Computed values

antipolar Pbca ZrO2 (010) slab in vacuum (4 cation layers), indices in the a, b, c = 10.1, 5.3, 5.1 Å setting, adsorbate-free | one-shot HSE06 on r²SCAN+rVV10 orbitals and geometries (remark: not checked against measurements; it may have no barrier to the lower form; only metastable) | specific surface energy (mean of both faces): 1.5 J/m² | energy difference E − Em (m: bulk monoclinic P21/c phase): 658.1 meV per cation
isolated slab with 2 metal-atom layers built from bulk ferroelectric Pca21 Hf0.5Zr0.5O2 in the (010) orientation, polar axis: c, ordering: alternate Hf and Zr planes, adsorbates: none | LDA on r²SCAN+rVV10 geometries (remark: not checked against measurements; it may have no barrier to the lower form; only metastable) | specific surface energy (mean of both faces): 1.9 J/m²